hexagonal Sc2ReOs3 (P63/mmc, #194); the RPA on the bulk modulus (on r2SCAN's orbitals); RPA bulk modulus 246 GPa
orthorhombic MgCoGa (Imma, #74); GGA-PBEsol; incompressibility 113 GPa
tetragonal Ag2GaBS4 (I-4, #82); r²SCAN; formation energy from the elements -0.48 eV atom⁻¹
orthorhombic K2P2S6 (Immm, #71); r2SCAN+rVV10; rigidity modulus 7 GPa; elastic modulus 19 GPa
cubic SrMn7O12 (Im-3, #204); r2SCAN+U; magnetization M 1.35 μB per atom
FeCo3Ge (R3m), (01-18) surface; r²SCAN; surface energy σ 2.01 J/m^2
orthorhombic lanthanum hafnate (La2Hf2O7) (Ama2, #40); r²SCAN; computed energy gap 4.71 eV [expt.: La2Hf2O7 (Fd-3m): band gap = 5.6 eV (film, photoconductivity)]
tetragonal Cr3GaN (P-4m2, #115); the RPA on the volume (on r2SCAN's orbitals); V_0 (RPA) 12.23 Å3/atom
(102) tetragonal AgZn2InSe4 surface (I-42m, #121); r2SCAN+rVV10; ionisation energy 5.80 eV
rhombohedral SrMo6S8 (R-3, #148); r²SCAN; density 5.25 g/cm3; ΔE vs. competing phases -40 meV per atom; cohesive energy 5.00 eV atom⁻¹; total DOS at the Fermi energy 0.36 per eV per atom
Ga2AlPSe3 (Cm), (10-1) surface; r2SCAN+rVV10; surface energy σ 0.71 J/m^2
trigonal Ba2HOI (P3m1, #156); the RPA on formation and cohesion (on r2SCAN's orbitals); RPA-calculated E_form -1.98 eV atom⁻¹; cohesive energy in the random-phase approximation 3.89 eV atom⁻¹